First-principles data

formula, symmetry, method, calculated smallest direct gap [eV], calculated E_g (with SOC) [eV], density ρ [g/cm³], decomposition energy ΔE_d (compound minus competing phases) [meV/atom]
Sr2MgO2I2, I4/mmm, HSEsol, 5.28, 4.85, 4.93, 59